Computed values

OFR2 predicts that Zr3VGa2C2 (P-3m1, trigonal) has a computed VBM–CBM gap of 0.00 eV.

TPSSh gives Zn2HgSe2Te (Cm, monoclinic) a computed VBM–CBM gap of 1.12 eV.

SG4 predicts that ordered SnS0.75Te0.25 (Cmmm, orthorhombic) (pressurized to 2 GPa) has a computed VBM–CBM gap of 0.00 eV.

HSE06+D3 predicts that C2H5N11O2 (P-1) has a computed VBM–CBM gap of 3.32 eV.

PBEsol+DMFT gives PbVO2H (P4/mmm, tetragonal) a computed VBM–CBM gap of 0.00 eV.

optB88-vdW predicts that Rb3KIn4Bi4H4 (R3m, rhombohedral) has a computed VBM–CBM gap of 0.00 eV.

DFT (r2SCAN) gives TiPdGe (Pnma, orthorhombic) (pressurized to 10 GPa) a computed VBM–CBM gap of 0.00 eV.

hybrid DFT (HSE06) gives TiVMo2O6 (R3, rhombohedral) (under uniaxial strain of -2% in the [0001] direction) (remark: doubtful) a computed VBM–CBM gap of 0.00 eV.

hybrid DFT (HSE06) predicts that In3AlSb4 (P2/m) (+1.2% shear strain between [100] and [010]) has a computed VBM–CBM gap of 0.00 eV.

PBEsol+DMFT predicts that C10H12Br2CuN4O2 (P-1) has a computed VBM–CBM gap of 0.00 eV.

DFT (PBEsol) predicts that Al6O (R-3m, rhombohedral) (at the lattice parameters of Ga6O) has a computed VBM–CBM gap of 0.00 eV.

AM05 gives HfRu2Cu (P4/mmm) (at 4 GPa) a computed VBM–CBM gap of 0.00 eV.